First-principles data

According to PBEsol on HSE06 geometries, nickel on the hafnium site in monoclinic HfO₂ (charge -2, spin 1, about C1 symmetry, nucleus: Ni with 4 O at 1.97 to 2.20 Å, part of the defect and with the most spin) (remark: transition-metal guests' couplings missed their lab check; the orbital term is left out, and may be large) has a ⁶¹Ni anisotropic hyperfine interaction constant b (A∥ = a + 2b) of 4.41 MHz.

At the PBEsol on HSE06 geometries level, nickel on the gallium site in β-Ga₂O₃ (charge -1, spin 1, on the Ga site with 6 O at a mean 2.00 Å, about Cs symmetry, nucleus: Ni with 6 O at 2.01 to 2.14 Å, part of the defect and with the most spin) (remark: transition-metal guests' couplings missed their lab check; the orbital term is left out, and may be large) shows a ⁶¹Ni anisotropic hyperfine interaction constant b (A∥ = a + 2b) of 4.03 MHz.

According to DD-PBE0 on HSE06 geometries, substitutional nickel in Si (charge -2, spin 1, about C3v symmetry, nucleus: Ni with 4 Si at 2.25 to 2.26 Å, part of the defect and with the most spin) (remark: transition-metal guests' couplings missed their lab check; the orbital term is left out, and may be large) has a ⁶¹Ni anisotropic hyperfine interaction constant b (A∥ = a + 2b) of 11.5 MHz.

According to DD-PBE0 on HSE06 geometries, interstitial Ni in wurtzite GaN [P63mc] (charge +2, spin 1, about C3v symmetry, nucleus: Ni with 6 N at 2.08 to 2.33 Å and 6 Ga at 2.29 to 2.63 Å, part of the defect and with the most spin) (remark: transition-metal guests' couplings missed their lab check; the orbital term is left out, and may be large) has a ⁶¹Ni anisotropic hyperfine interaction constant b (A∥ = a + 2b) of 3.82 MHz.